Calculated properties

- Al$_2$LaO$_6$Y (space group R32, #155), ε_[0001] = -1%, uniaxial: HSE06@PBE calculated band gap E$_g$ 6.7 eV
- CoCu$_2$In (space group P4/mmm, #123): DFT (PBE) calculated band gap E$_g$ 0.0 eV
- Co$_8$MoNbTa$_2$ (space group P3m1, #156), +1.6% axial strain along [0001] at fixed cross-section: DFT (PBEsol) calculated band gap E$_g$ 0.0 eV
- wurtzite CdS (space group P63mc): HSE06@PBE calculated band gap E$_g$ 2.1 eV [experiment: band gap = 2.4 eV (295 K)]